Computed values

r2SCAN+rVV10 predicts that LiMg2AlTe4 (space group Pmn21) has a density of 3.89 g/cm³, an energy above competing phases of 4 meV/atom and a cohesive energy of 3.30 eV/atom. DFT-r2SCAN gives NaBa4Y3H6O6 (space group P21/c) a density of 4.59 g/cm³, an energy above competing phases of 52 meV/atom and a cohesive energy of 4.73 eV/atom. r2SCAN+rVV10 gives rhombohedral Sn5Se8 (space group R-3m) a density of 5.74 g/cm³, an energy above competing phases of 47 meV/atom, a cohesive energy of 3.40 eV/atom and a states at Fermi level of 0.32 per eV per atom. DFT-r2SCAN gives Ta3Ga (space group P4/nmm) a density of 14.52 g/cm³, a cohesive energy of 6.70 eV/atom and a states at Fermi level of 0.94 per eV per atom. DFT-r2SCAN gives monoclinic Al2Sr3As4 (space group C2/c) a density of 4.22 g/cm³ and a cohesive energy of 3.84 eV/atom. As measured, it has a density of 4.259 g/cm³ (monoclinic, 200 K, from X-ray cell). r2SCAN+rVV10 predicts that cubic TlNa3Cl4 (space group Pm-3m) has a density of 3.36 g/cm³, an energy above competing phases of 94 meV/atom and a cohesive energy of 3.20 eV/atom. DFT-r2SCAN gives Zn3PCl2F (space group Pm) a density of 3.54 g/cm³, an energy above competing phases of 54 meV/atom and a cohesive energy of 2.81 eV/atom. DFT-r2SCAN gives tetragonal Al10Ga4Sr12O32Te (space group I-4) a density of 3.86 g/cm³, an energy above competing phases of 14 meV/atom and a cohesive energy of 5.78 eV/atom.